Calculated properties

[revTPSS] TiNbGa2As2 (P4mm): density of states N(E) averaged over approximately E_F ± 0.2 eV = 0.484 states/eV per atom